First-principles data

With HSE06, we obtain for monoclinic VScAc2O6 [P2_1/c] a magnitude of the largest V magnetic moment within atomic spheres of 1.51 Bohr magnetons.
With HSE06, we obtain for rhombohedral BaMnSe2O8 [R-3] a magnitude of the largest Mn magnetic moment within atomic spheres of 4.31 Bohr magnetons.